Simulation summary

Crystal  System  Method  Remark  E_form relative to bulk Ni [eV]  Change in adsorption energy relative to the clean surface (positive = weaker binding) [eV]
atomic Ni adsorbed on Al/Ni-terminated NiAl(110) precovered with 4.3 Al(CH3) per nm²  slab cell with a surface area of 0.94 nm²  RPBE//rev-vdW-DF2  the same calculation in rev-vdW-DF2 missed its lab check on clean surfaces  -0.52  -1.38